DFT results

1. [In(C3H5O3)(H2O)4]2+ in water, octahedral, singlet, ligand bound by 1 alcohol OH and 1 carboxyl O, protonated at coordinated alcohol O; ligand, in any protonation state: L-lactate: ωB97M-V/SMD//B3LYP-D4 with no outer waters HOMO energy -10.553 eV, LUMO energy (may be a diffuse state) -0.075 eV, continuum solvation energy -1078.9 kJ/mol, dipole moment (about the center of mass) 23.11 D
2. aqueous [TaOCl(OH)4]²⁻, distorted octahedral, singlet: ωB97M-V/SMD//B3LYP-D4 with no outer waters HOMO energy -9.537 eV, LUMO energy (may be a diffuse state) 0.876 eV, continuum solvation energy -845.2 kJ/mol, dipole moment (about the center of mass) 4.23 D
3. aqueous [MoF6(H2O)] complex, capped trigonal prismatic, singlet: ωB97M-V/SMD//B3LYP-D4 with no outer waters HOMO energy -13.177 eV, LUMO energy (may be a diffuse state) -2.815 eV, continuum solvation energy -49.9 kJ/mol, dipole moment 6.26 D
4. [SnF3]⁻ dissolved in water, trigonal pyramidal, singlet: ωB97M-V/SMD//B3LYP-D4 with no outer waters HOMO energy -9.272 eV, LUMO energy (may be a diffuse state) 1.210 eV, continuum solvation energy -257.5 kJ/mol, dipole moment (about the center of mass) 7.17 D